First-principles data

At the rev-vdW-DF2 level, MoO2Br2 adsorbed on Mo(110) precovered with 10.7 Si per nm² (1.12 nm² cell) (remark: this method missed its lab check on clean surfaces; an adsorbed state may be short-lived; it may split as it lands) shows a change in adsorption energy from the clean surface (positive if weaker) of 3.06 eV.